Calculated properties

Au5BO4 (C2, No. 5) | r2SCAN | magnetic moment per atom: 0.0 μB/atom
Cu2SiO4 (P4/nmm) | r²SCAN+U | magnetic moment per atom: 0.0 μB/atom
MnV2 (I4/mmm, No. 139) | r2SCAN (remark: the magnetic order is undecided) | magnetic moment per atom: 0.0 μB/atom
Cu2Mn2C (P-3m1, No. 164) | r2SCAN (remark: the magnetic order is undecided) | magnetic moment per atom: 0.0 μB/atom
V3As2Se3 (Cm, No. 8) | r²SCAN+rVV10 | magnetic moment per atom: 0.0 μB/atom
Ti5Co2AuC5 (Pmma) | PBEsol (remark: the magnetic order is undecided) | magnetic moment per atom: 0.2 μB/atom
Be2Lu3Si3 (Cmcm, No. 63) | r2SCAN | magnetic moment per atom: 0.1 μB/atom
Zn2CoSi (P4_2/mnm, No. 136) | r2SCAN | magnetic moment per atom: 0.0 μB/atom
Na2SrGe (Fm-3m) | r²SCANh | magnetic moment per atom: 0.0 μB/atom
ilmenite-type SnTiO3 | r2SCAN | magnetic moment per atom: 0.0 μB/atom
La2Zn3P4 (Pmn21) | r²SCAN+rVV10 | magnetic moment per atom: 0.0 μB/atom
Cu2NiZr (C2/m, No. 12) | r2SCAN | magnetic moment per atom: 0.0 μB/atom
hexagonal barium hydride | r2SCAN | magnetic moment per atom: 0.0 μB/atom
CuNa2O2 (C2/m, No. 12) | r²SCAN+U | magnetic moment per atom: 0.0 μB/atom
Mg4SrO5 (Cmc2_1, No. 36) | r2SCAN | magnetic moment per atom: 0.0 μB/atom
Cr6Ca10BO26 (P-1, No. 2) | r2SCAN | magnetic moment per atom: 0.2 μB/atom
Cr5Mg2C3 (Pm, No. 6) | r2SCAN (remark: the magnetic order is undecided) | magnetic moment per atom: 0.6 μB/atom
BaV2Sb2 (Pmm2) | r2SCAN | magnetic moment per atom: 0.0 μB/atom
NiWP (P-62m, No. 189) | PBEsol | magnetic moment per atom: 0.0 μB/atom
Ba3Nb2Mo2O12 (I41/amd) | r2SCAN | magnetic moment per atom: 0.0 μB/atom
Ni2ScB (Pnma, No. 62) | r2SCAN | magnetic moment per atom: 0.0 μB/atom
Mn5Co2Al (Pmn21) | r2SCAN | magnetic moment per atom: 0.0 μB/atom
Ga4O3 (Pca2_1, No. 29) | r2SCAN | magnetic moment per atom: 0.0 μB/atom
ordered CoGe0.25Si0.75 (R3, No. 146) | r2SCAN | magnetic moment per atom: 0.0 μB/atom